Calculated properties

Cs2H6IrK (Fm-3m, No. 225), (110) surface, 6.2 Å slab / MGGAC / electron affinity: 0.60 eV
MgTe2Zn (I-42d, No. 122), (110) surface, 20.0 Å slab / HSE06 / electron affinity: 3.17 eV
Si3Sn (Pmmn, No. 59), (100) surface, 12.1 Å layer with hydrogen surface passivation / r2SCAN+rVV10 / electron affinity: 3.55 eV
OS2Sb2 (Cmc2_1, No. 36), (100) surface, 7.7 Å slab / HSE06 (remark: doubtful: the cells may differ in a second way, such as a distortion that only some of them made, so their differences needn't come from the stated change) / electron affinity: 3.69 eV
CaIr2O6 (P-31m, No. 162), (10-11) surface, 6.6 Å slab / MVS (remark: doubtful) / electron affinity: 5.33 eV
Te3TiZr (P2_1/m, No. 11), (010) surface, 7.6 Å slab / r2SCAN+D3(BJ)-ATM / electron affinity: 4.57 eV
YPSe4 (P-1), sheet, 1 layer / rVV10 / electron affinity: 4.76 eV
BrCl5Cs2Ge (I4mm, No. 107), (100) surface, 11.0 Å slab / LDA / electron affinity: 4.88 eV
Mo3S5Te (Cm, No. 8), 2D sheet, 1L / rVV10 (remark: doubtful) / electron affinity: 3.93 eV
BaAgSbSe3 (P21/m), (110) surface, 11.3 Å film / HISS+SOC / electron affinity: 3.02 eV
Ba5Se4Te (Immm), (100) surface, 9.4 Å film / r2SCAN+D3(BJ)-ATM / electron affinity: 1.96 eV
CaRbSb, (100)-cut slab, with a thickness of about 11 Å / r2SCAN / electron affinity: 1.95 eV
AsB3PSb (Cm, No. 8), (010) surface, 6.8 Å slab / LDA / electron affinity: 5.06 eV
MgTe (Pmmn, No. 59), (010) surface, 21.0 Å slab / r2SCAN / electron affinity: 2.96 eV
AgSe2Y (P-3m1, No. 164), (11-20) surface, 4.0 Å slab / r2SCAN / electron affinity: 3.79 eV
Bi2CdK4 (R-3m, No. 166), (11-20) surface, 6.1 Å slab / PBEsol / electron affinity: 2.09 eV
I7Ta3Te (P6_3mc, No. 186), 2D sheet, 1L / HSE06+D3(BJ) (remark: doubtful) / electron affinity: 4.29 eV
NaO2Tl (I4_1/amd, No. 141), (101) surface, 4.3 Å slab / r2SCAN+rVV10 / electron affinity: 3.17 eV
CsSe2V (C2/c, No. 15), (001) surface, 5.3 Å slab / PBEsol+SOC / electron affinity: 3.51 eV
BGa3InP5 (R3m, No. 160), (11-20) surface, 5.7 Å slab / rev-vdW-DF2 (remark: doubtful: the cells may differ in a second way, such as a distortion that only some of them made, so their differences needn't come from the stated change) / electron affinity: 4.82 eV
AgBiSr2 (Fm-3m, No. 225), (110) surface, 11.2 Å slab / TM / electron affinity: 2.92 eV
BiBr6CsLi2 (R-3, No. 148), (11-20) surface, 3.5 Å slab / r2SCAN / electron affinity: 5.27 eV
Hg2S3Zn (Cmc2_1, No. 36), (010) surface, 10.5 Å slab / WC / electron affinity: 4.77 eV
AlCdSSb (R3m, No. 160), (11-20) surface, 4.3 Å slab / HISS / electron affinity: 3.02 eV
alpha-FSY (P4/nmm, No. 129), (100) surface, 14.9 Å slab / r2SCAN / electron affinity: 3.70 eV
CaLa2O6Zr (R-3, No. 148), (10-10) surface, 6.9 Å slab / PBEsol / electron affinity: 2.04 eV
Ca2Cl5Rb (Immm, No. 71), (100) surface, 4.2 Å slab / HSE12 / electron affinity: 1.54 eV
GaO4V (Cmcm, No. 63), (110) surface, 9.2 Å slab / r2SCAN / electron affinity: 3.77 eV
LiGaPb2O6 (P-31m), (10-10) surface, 18.7 Å film / HSEsol / electron affinity: 6.38 eV
Br3KSn (Cmcm, No. 63), (100) surface, 4.3 Å slab / r2SCAN / electron affinity: 2.46 eV
CsHO (Pnma), (100) surface, 11.0 Å film / HISS+SOC / electron affinity: 0.57 eV
Cd2I7Tl3 (Pbam, No. 55), (010) surface, 22.1 Å slab / PBEsol / electron affinity: 3.95 eV